DFT results

| Formula | Symmetry | System | Functional | Remark | (0/2−) transition level above the valence band [eV] | Linear pressure coefficient of ε(0/-2) − E_VBM [meV/GPa] | Pressure coefficient of E_C − ε(0/-2) [meV/GPa] |
|---|---|---|---|---|---|---|---|
| theta-Al2O3 | C2/m | Mg on Al's site next to Si on Al's site, in its lowest form at each charge | HSE06 | the pair may not be bound; not checked against measurements | 6.52 | 22 | 24 |